1. SnMg2GeP4 (I-4, No. 82): DFT-LDA harmonic average of the effective mass of holes over crystal directions 0.292 m0, mixing enthalpy with respect to I-42d MgGeP2 and I-42d MgSnP2 3.833 meV per atom
2. calcium zirconate (R3c, No. 161): GGA-PBEsol harmonic average of the effective mass of holes over crystal directions 2.055 m0, Hill-averaged shear modulus GH 75.39 GPa, modulus of elasticity (Hill average) 194.4 GPa, single-crystal elastic constant C11 286.4 GPa, single-crystal elastic constant C12 127.6 GPa; vs observed: CaZrO3 (Pnma): Young's modulus = 180 GPa (ceramic)
3. ZnHgCd2Se4 (I-4, No. 82): HSE06 hybrid DFT harmonic average of the effective mass of holes over crystal directions 0.229 m0, mixing enthalpy with respect to I-42m Hg3ZnSe4 and I-42m Cd3ZnSe4 0.784 meV per atom
4. ordered AlP0.4As0.6 (I-4m2, No. 119): PBEsol+D3(BJ) harmonic average of the effective mass of holes over crystal directions 0.300 m0
5. Ca4PCl5 (C2/m, No. 12): HSE06 hybrid DFT (remark: doubtful) harmonic average of the effective mass of holes over crystal directions 0.847 m0
6. NaIF6 (R-3, No. 148): HLE16 harmonic average of the effective mass of holes over crystal directions 3.981 m0
7. Al3P2As (I-4m2, No. 119): SCAN+rVV10 harmonic average of the effective mass of holes over crystal directions 0.328 m0
8. ZnAgCl3 (Cmc21, No. 36): DFT-LDA (remark: doubtful) harmonic average of the effective mass of holes over crystal directions 2.085 m0
9. OsThH6 (R-3m, No. 166): GGA-PBEsol (remark: doubtful) harmonic average of the effective mass of holes over crystal directions 1.684 m0
10. ordered GaP0.8As0.2 (Imm2, No. 44): GGA-PBEsol harmonic average of the effective mass of holes over crystal directions 0.206 m0, Hill-averaged shear modulus GH 51.01 GPa, modulus of elasticity (Hill average) 126.7 GPa, Hill-averaged Poisson ratio 0.241, Vickers hardness predicted by an empirical model 7.703 GPa
11. Na4HCl2Br (P2/m, No. 10): vdW-DF-cx harmonic average of the effective mass of holes over crystal directions 2.034 m0
12. Rb2GeF2Cl4 (C2/m): WC (remark: doubtful) harmonic average of the effective mass of holes over crystal directions 1.819 m0
13. Hf3S5Se (Cm, No. 8): rVV10 harmonic average of the effective mass of holes over crystal directions 0.635 m0, Hill-averaged shear modulus GH 24.82 GPa, modulus of elasticity (Hill average) 61.28 GPa, Hill-averaged Poisson ratio 0.234
14. ZnNaP (P63/mmc, No. 194): TASK harmonic average of the effective mass of holes over crystal directions 0.268 m0
15. B4N3P (Pm, No. 6): r2SCAN meta-GGA harmonic average of the effective mass of holes over crystal directions 0.297 m0
16. Cd4SSeTe2 (Cm, No. 8): r²SCAN+D3(BJ)-ATM harmonic average of the effective mass of holes over crystal directions 0.223 m0
17. Al5NP3As (Imm2): DFT-LDA (remark: doubtful) harmonic average of the effective mass of holes over crystal directions 0.342 m0
18. cesium cyanide (Pmmn, No. 59): HSE06 hybrid DFT (remark: doubtful) harmonic average of the effective mass of holes over crystal directions 2.302 m0
19. Hg2CdZn3Se4Te2 (Cm, No. 8): HSE06 hybrid DFT (remark: doubtful: the gap is so narrow that the bands may be inverted) harmonic average of the effective mass of holes over crystal directions 0.138 m0
20. Rb3Cl2Br (P-3m1, No. 164): r2SCAN meta-GGA (remark: doubtful) harmonic average of the effective mass of holes over crystal directions 2.747 m0
21. HgCdZn2Se4 (Pmm2): TASK harmonic average of the effective mass of holes over crystal directions 0.312 m0
22. Zn2ScGa3O8 (R-3m): r2SCAN meta-GGA harmonic average of the effective mass of holes over crystal directions 1.505 m0
23. Rb2I2BrCl3 (R3m, No. 160): GGA-PBEsol harmonic average of the effective mass of holes over crystal directions 1.256 m0, Hill-averaged shear modulus GH 4.32 GPa, modulus of elasticity (Hill average) 11.48 GPa, highest Γ-point phonon frequency of the simulation cell 260.6 cm^-1, mixing enthalpy with respect to R-3m RbIBr2 and R-3m RbICl2 2.734 meV per atom, Hill-averaged Poisson ratio 0.327
24. Mg4SSe2Te (Pmm2): TASK (remark: doubtful) harmonic average of the effective mass of holes over crystal directions 0.740 m0
25. Na2CsSbSe3S (Cm, No. 8): GGA-PBEsol harmonic average of the effective mass of holes over crystal directions 1.415 m0, Hill-averaged shear modulus GH 7.28 GPa, modulus of elasticity (Hill average) 19.14 GPa, highest Γ-point phonon frequency of the simulation cell 357.5 cm^-1, mixing enthalpy with respect to I-42m CsNa2SbSe4 and I-42m CsNa2SbS4 0.490 meV per atom, Hill-averaged Poisson ratio 0.314
26. ScAlSi2O7 (C2): GGA-PBEsol (remark: doubtful) harmonic average of the effective mass of holes over crystal directions 2.726 m0
27. Be4CsP3 (P4/mmm, No. 123): TASK harmonic average of the effective mass of holes over crystal directions 0.349 m0
28. La2Hf2O7 (C2/m): LDA+U (remark: doubtful) harmonic average of the effective mass of holes over crystal directions 1.611 m0
29. Al6PAs4Sb (P3m1): GGA-PBEsol harmonic average of the effective mass of holes over crystal directions 0.283 m0, Hill-averaged shear modulus GH 36.79 GPa, modulus of elasticity (Hill average) 93.93 GPa, single-crystal elastic constant C11 124.0 GPa, single-crystal elastic constant C12 48.07 GPa
30. AlIn2PAs2 (Cm, No. 8): r2SCAN meta-GGA harmonic average of the effective mass of holes over crystal directions 0.179 m0
31. NiBa3O4 (I4/mmm, No. 139): r2SCAN meta-GGA (remark: doubtful) harmonic average of the effective mass of holes over crystal directions 2.954 m0
32. Au3NbS3Te (R3m): WC harmonic average of the effective mass of holes over crystal directions 0.468 m0